Q: What does r2SCAN meta-GGA give for MnSiSn<sub>5</sub>V<sub>2</sub> (C2, #5) (+1.2% isotropic strain within the (001) plane)?
A: The lattice parameter a is 5.448 Å, the lattice constant b is 9.224 Å, the lattice parameter c is 7.109 Å, the density is 7.237 g cm⁻³, the average distance from each atom to its closest neighbor is 2.687 Å and the minimum first-shell coordination distance d<sub>min</sub> of Mn is 2.507 Å.